{"formula": "CdPbO₃", "sg": "#62", "xc": "r²SCAN shifted to the HSE06 gap", "computed onset energy in excess of the band gap E_g [eV]": 0.51, "direct optical absorption onset E_onset at 10 μm⁻¹ [eV]": 2.16, "α_dir(589 nm) [per μm]": 9.5, "limiting efficiency of a 0.5-micrometre-thick solar cell based on the direct absorption spectrum [%]": 19.4}
{"formula": "LaMnGeO5", "sg": "P-1", "xc": "r²SCAN+U", "antiferromagnetic ordering temperature [K]": 23, "MFA critical temperature T_c [K]": 40, "Curie-Weiss temperature θ_CW [K]": 31, "magnon band width [meV]": 9.1, "spin-wave velocity along the fastest direction [km s⁻¹]": 0.92, "smallest spin wave velocity [km s⁻¹]": 0.41}
{"formula": "AgNb4S8", "sg": "R3m", "xc": "r²SCAN+rVV10", "ω_p [eV]": 2.06, "root-mean-square Fermi velocity [×10⁵ m/s]": 2.66, "resistivity–mean free path product (ρλ) [×10⁻¹⁶ Ω m²]": 35.8, "minimum plasma energy ħω_p [eV]": 0.68, "largest principal plasma frequency [eV]": 2.48, "best-axis ρλ [×10⁻¹⁶ Ω m²]": 24.9}
{"formula": "Sn₂Al₂Y₃", "sg": "#71", "xc": "r²SCAN", "tin 5p occupation number per atom": 3.0, "centre of gravity of the occupied Sn 5p states with respect to the Fermi energy [eV]": -2.56}
{"formula": "ordered In₁.₅Ga₀.₅O₃", "sg": "#148", "xc": "r²SCAN shifted to the HSE06 gap", "n(E ⊥ c) at 589 nm": 2.03, "refractive index for 589 nm light polarised parallel to the c-axis": 2.01}
{"formula": "Ru₂Cr₂N", "sg": "#166", "xc": "r²SCAN", "B_0 [GPa]": 232}
{"formula": "VSn₂CsF₈", "sg": "#2", "xc": "r²SCAN+U shifted to the HSE06 gap", "static index of refraction (electronic only)": 1.64, "electronic dielectric constant": 2.68, "RI at 589 nm": 1.66, "Δn(λ → ∞)": 0.067, "birefringence (λ = 589 nm)": 0.078, "ν_d": 34}
{"formula": "VTiN₂", "sg": "#123", "xc": "r²SCAN", "B_0 [GPa]": 283}